DFT results

barium gold tin antimonide (BaAu2SnSb) (space group I-4m2, no. 119)
functional: r2SCAN+rVV10
electric field gradient (EFG) Vzz at barium nuclei: 7.59 ×10²¹ V/m²
Ba-site field-gradient asymmetry parameter: 0.00
Ba quadrupolar coupling constant CQ (absolute value): 43.3 MHz
highest zero-field quadrupole resonance frequency of the Ba nuclei: 21.7 MHz
electric field gradient (EFG) Vzz at tin nuclei: -21.5 ×10²¹ V/m²
Sn-site field-gradient asymmetry parameter: 0.00

G-phase Hf6Co16Si7
functional: r²SCAN
density of states at the Fermi level with spin-orbit coupling: 0.39 per eV per atom
atomization energy per atom with SOC: 5.53 eV per atom